Calculations on neutral antisite Te on the Pt sublattice (Te_Pt) in TaPtTe5 (tantalum platinum telluride) (Cmcm) (42-atom cell) with r2SCAN+D3(BJ) (remark: doubtful) yield a DOS within ~0.4 eV of EF of 0.312 states/eV per atom.